Calculated properties

Within BLYP, MgTiIrZn (F-43m) is found to have an enthalpy of formation of -0.6 eV/atom. Al2AuCu9 (P-3m1) was studied in optB88-vdW (remark: doubtful: it includes the strain energy of another functional's geometry), where its enthalpy of formation equals -0.1 eV/atom. YPt2Al (P6_3/mmc) was studied in LAK (remark: doubtful: it includes the strain energy of another functional's geometry), where its enthalpy of formation equals -1.3 eV/atom. Within DFT-LDA, PdAl2Se4 (I-42m) is found to have an enthalpy of formation of -0.5 eV/atom.